First-principles data

WAs₂O₇ [No. 5] was studied in r2SCAN+U (remark: the crystal is unstable), where its decomposition energy per O₂ released equals 1.18 eV per molecule.
Within r2SCAN meta-GGA, Dy₅Os₂O₁₂ [No. 12] (remark: the crystal is unstable) is found to have a decomposition energy per O₂ released of 2.90 eV per molecule.
Within r2SCAN meta-GGA, K2NaRuO5 [P31] (remark: the crystal is unstable) is found to have a decomposition energy per O₂ released of -0.24 eV per molecule.
Within r2SCAN meta-GGA, Rb2Os2O9 [P1] is found to have a decomposition energy per O₂ released of 0.85 eV per molecule and a first-step weight loss due to O₂ release of 2.3 %.
Bi4V2W2O17 [P1] was studied in r2SCAN+U (remark: the crystal is unstable), where its decomposition energy per O₂ released equals 2.43 eV per molecule.
KBa₂IrO₆ [No. 14] was studied in r2SCAN meta-GGA (remark: the crystal is unstable), where its decomposition energy per O₂ released equals 0.26 eV per molecule.
Within r2SCAN meta-GGA, LiSr₂IrO₆ [No. 87] is found to have a decomposition energy per O₂ released of 0.93 eV per molecule.
La4Pt6O19 [Pn-3] was studied in r2SCAN meta-GGA (remark: the crystal is unstable), where its decomposition energy per O₂ released equals -0.38 eV per molecule.
Sr₂CoGeO₆ [No. 139] was studied in r2SCAN+U (remark: the crystal is unstable), where its decomposition energy per O₂ released equals -6.87 eV per molecule.
PtRhO₄ [No. 10] was studied in r2SCAN meta-GGA (remark: the crystal is unstable), where its decomposition energy per O₂ released equals 1.39 eV per molecule.
Within r2SCAN+U, ordered Ba₀.₅Sr₁.₅FeTiO₆ [No. 123] (remark: the crystal is unstable) is found to have a decomposition energy per O₂ released of -0.93 eV per molecule.
BaLa3Cu4O12 [Im-3] was studied in r2SCAN meta-GGA (remark: the crystal is unstable), where its decomposition energy per O₂ released equals -1.44 eV per molecule.
MnSn₃O₈ [No. 65] was studied in r2SCAN+rVV10 (remark: the crystal is unstable), where its decomposition energy per O₂ released equals 2.29 eV per molecule.
Within r2SCAN meta-GGA, SrLa₂Cu₂O₇ [No. 139] (remark: the crystal is unstable) is found to have a decomposition energy per O₂ released of 1.32 eV per molecule.
Within r2SCAN+U, ordered Cs₄.₅K₁.₅MnW₂O₁₂ [No. 1] (remark: the crystal is unstable) is found to have a decomposition energy per O₂ released of -0.41 eV per molecule.
Within r2SCAN meta-GGA, LiCoV₄O₈ [No. 216] (species: O2) is found to have a decomposition energy per O₂ released of 5.25 eV per molecule and a first-step weight loss due to O₂ release of 2.8 %.
Within r2SCAN meta-GGA, Tl₃HgRu₄O₁₄ [No. 166] is found to have a decomposition energy per O₂ released of 1.47 eV per molecule and a first-step weight loss due to O₂ release of 1.2 %.
Within r2SCAN+U, Ti₂₄Ta₂O₅₃ [No. 5] (remark: the crystal is unstable) is found to have a decomposition energy per O₂ released of 1.34 eV per molecule.
Within r2SCAN meta-GGA, K₂₄Ir₈O₃₃ [No. 42] (remark: the crystal is unstable) is found to have a decomposition energy per O₂ released of 0.74 eV per molecule.
Hg₈Cd₇PdO₁₆ [No. 14] (species: O2) was studied in HSE06 hybrid DFT, where its decomposition energy per O₂ released equals 0.95 eV per molecule and its first-step weight loss due to O₂ release equals 0.9 %.
Sn₈W₈O₃₃ [No. 1] was studied in r2SCAN+U (remark: the crystal is unstable), where its decomposition energy per O₂ released equals 4.15 eV per molecule.
Within r2SCAN meta-GGA, Ca₃PtO₆ [No. 148] (remark: the crystal is unstable) is found to have a decomposition energy per O₂ released of -1.81 eV per molecule.
Within r2SCAN+U, Bi₄W₂TeO₁₅ [No. 1] (remark: the crystal is unstable) is found to have a decomposition energy per O₂ released of 0.45 eV per molecule.
Within r2SCAN+U, Ag₂CoGeO₄ [No. 7] (remark: the crystal is unstable) is found to have a decomposition energy per O₂ released of 0.18 eV per molecule.